{"compound": "the reaction Si2H6* → SiH3SiH2* + H* on Ru(0001) precovered with 11.8 O per nm²", "system": "1.02 nm² cell", "method": "r²SCAN+rVV10//rev-vdW-DF2", "remark": "the same calculation in rev-vdW-DF2 missed its lab check on clean surfaces' barriers; any barrier to entering the layer is left out", "Ea,app (from the gas-phase reactant) [eV]": -0.72}
{"compound": "a 6-atom W cluster on Mo(110)", "system": "unreacted with the surface", "method": "RPBE", "remark": "the same calculation in r2SCAN+rVV10 missed its lab check", "energy of the heaped or upright form less the flat-lying form [eV]": 1.75}